We ran r²SCAN on hexagonal calcium zinc oxide (Ca3ZnO4) [P-6m2] and found that its ΔHf is -2.68 eV atom⁻¹.
When rhombohedral tin lead silicide (Sn2PbSi2) [R3m] is calculated with PW91, the ΔHf is 0.24 eV atom⁻¹.
When trigonal Re2Cr intermetallic [P-3m1] is calculated with PBE, the ΔHf is 0.19 eV atom⁻¹.
When rhombohedral Ge2BiSbTe5 [R3m] is calculated with rev-vdW-DF2, the ΔHf is -0.12 eV atom⁻¹.